Simulation summary

[HSE06 on r²SCAN geometries] low-density amorphous InGaZnO4 (4.75 g/cm³), O atom (bonded to 2 Ga and 1 Zn; 2.97 Å from the defect) at interstitial H (charge -1; as a hydroxyl; nearest metals Ga at 2.4 Å, Zn at 2.6 Å, In at 2.6 Å, Ga at 3.0 Å and Ga at 3.1 Å) (remark: such values missed their lab check; a learned potential made the glass; metals trap two of the electrons, and in HSE06 such forms are almost never as stable as charge +1; includes a lasting rearrangement of the glass): ¹⁷O quadrupolar coupling constant C_Q = 5.01 MHz